Computed values

Q: What does r2SCAN+rVV10 give for SnGe2O5 (P-3)?
A: The calculated bandgap is 1.6 eV.

Q: What does r2SCAN give for Fe3SnSi (iron tin silicide) (Pmm2)?
A: The calculated bandgap is 0.0 eV.

Q: What does HSE06 give for HgTaF6 (mercury tantalum fluoride) (P-1)?
A: The calculated bandgap is 4.7 eV.

Task: estimate the r2SCAN+rVV10 result for ScWAs3 (scandium tungsten arsenide) (C2/m).
Answer: calculated bandgap 0.0 eV

Task: estimate the HSE06 result for ZnGaAlAs2S (Pmn21).
Answer: calculated bandgap 1.9 eV

Task: estimate the HSE06 result for Th5CdAs4 (thorium cadmium arsenide) (R3m).
Answer: calculated bandgap 0.0 eV

Q: What does r2SCAN+rVV10 give for ErY3Cu4Ge4 (erbium yttrium copper germanide) (P-3m1) (remark: 4f levels left out)?
A: The calculated bandgap is 0.0 eV.

Q: What does r2SCAN+U give for MgZn4Fe2O8 (magnesium zinc iron oxide) (R3m)?
A: The calculated bandgap is 0.8 eV.